Computed values

Crystal, Case, Functional, Remark, Result
amorphous HfO2 with 6.7 OH per nm², "tris(cyclopentadienyl)lanthanum adsorbed on a full inhibitor layer of butanethiol (bound by BuSH + OH* → C4H9S* + H2O; 3.3 per nm²), 1.19 nm² cell, gas at 10 Pa", transition-state theory on HSE06-D3(BJ)//r²SCAN+rVV10, not checked against measurements; one patch of a glass that a learned potential made; with estimated vibrations, "log₁₀ of the equilibrium fractional surface coverage of the undissociated molecule at 250 °C, reactions excluded -3.4"
"model native oxide of W: a-WO3, 4.1 OH nm⁻²", "tetrakis(dimethylamido)hafnium adsorbed on a full inhibitor layer of butylphosphonic acid (bound by BuPO3H2 + OH* → PC4H10O3* + H2O; 1.4 per nm²), 1.46 nm² periodic slab, gas held at 10 Pa", transition-state theory on r²SCAN+rVV10, not checked against measurements; one patch of a glass that a learned potential made; with estimated vibrations, "log₁₀ of the equilibrium fractional surface coverage of the undissociated molecule at 250 °C, reactions excluded -7.1"
clean (100) surface of TiN, "MoO2Cl2 adsorbed on a full inhibitor layer of 1,3-diisopropylimidazol-2-ylidene (bound by IiPr → C9H15N2* + ½ H2; 1.7 per nm²), 1.78 nm² periodic slab, gas held at 10 Pa", transition-state theory on rev-vdW-DF2//r²SCAN+rVV10, not checked against measurements; its electronic state is in doubt; with estimated vibrations, "log₁₀ of the equilibrium fractional surface coverage of the undissociated molecule at 400 °C, reactions excluded 0.0"
clean ruthenium (0001) surface, "tricarbonyl(trimethylenemethane)ruthenium adsorbed on a full inhibitor layer of acetone (bound by acetone → C3H5O* + ½ H2; 4.4 per nm²), less one molecule per cell,, 1.57 nm² periodic slab, gas held at 10 Pa", transition-state theory on r²SCAN+rVV10, not checked against measurements; it binds more strongly between the inhibitors; with estimated vibrations, "log₁₀ of the equilibrium fractional surface coverage of the undissociated molecule at 250 °C, reactions excluded -7.9"
W(110) with a (2×1) overlayer of 0.5 ML O in threefold hollow sites, "RuO4 adsorbed, 1.13 nm² periodic slab, gas held at 10 Pa", transition-state theory on optB88-vdW//r²SCAN+rVV10, not checked against measurements; a bond of the adsorbed molecule is much longer than in the gas; includes a rearrangement of the surface, "log₁₀ of the equilibrium fractional surface coverage of the undissociated molecule at 250 °C, reactions excluded 0.0"
amorphous SiO2 with 4.1 OH/nm², "bis(ethylcyclopentadienyl)ruthenium adsorbed on a full inhibitor layer of (dimethylamino)dimethyl(3,3,3-trifluoropropyl)silane (bound by SiMe2(C2H4CF3)(NMe2) + H* → SiC5H10F3* + C2H7N; 2.1 per nm²), 1.45 nm² periodic slab, gas held at 10 Pa", transition-state theory on r²SCAN+rVV10, not checked against measurements; one patch of a glass that a learned potential made; the slab has a lower form; with estimated vibrations, "log₁₀ of the equilibrium fractional surface coverage of the undissociated molecule at 250 °C, reactions excluded -7.4"
clean copper (111) surface, "dicarbonyl(cyclopentadienyl)(ethyl)ruthenium adsorbed on a full inhibitor layer of aniline (bound by aniline → C6H6N* + ½ H2; 5.4 per nm²), less one molecule per cell,, 1.48 nm² periodic slab, gas held at 10 Pa", transition-state theory on optB88-vdW//r²SCAN+rVV10, not checked against measurements; with estimated vibrations, "log₁₀ of the equilibrium fractional surface coverage of the undissociated molecule at 250 °C, reactions excluded -7.6"
bare Ir(111), "MoO2Cl2 adsorbed on a full inhibitor layer of aniline (bound by aniline → aniline*; 1.3 per nm²), 1.59 nm² cell, gas at 10 Pa", transition-state theory on optB88-vdW//r²SCAN+rVV10, not checked against measurements; with estimated vibrations, "log₁₀ of the equilibrium fractional surface coverage of the undissociated molecule at 400 °C, reactions excluded 0.0"